Calculated properties

According to PET-OMat-S+D3(BJ) (machine-learned potential), ScSn2BiO6 (space group Imm2) has a volume of 15.0 Å³ per atom.
At the DFT (PBEsol) level, RuMoNi₆ (space group P-6m2) (at 2.5 GPa) shows a lattice constant a of 5.011 Å, a lattice constant c of 4.119 Å, a density of 10.18 g/cm³, a mean distance to the nearest neighbour of 2.498 Å and a mean distance from the Ru site to its 12 nearest neighbours of 2.511 Å.
At the DFT (PBEsol) level, W2TiReS8 (space group P3m1) (+2% uniaxial strain along [11-20]) (remark: doubtful) shows a density of states within about 0.4 eV of the Fermi level of 0.294 states/eV per atom and a spin polarisation near the Fermi level of 10.29 %.
At the DFT (PBEsol) level, C15 ZrZn₂ (space group Fd-3m) (remark: without LO-TO splitting) shows a highest zone-center phonon of 276 cm⁻¹.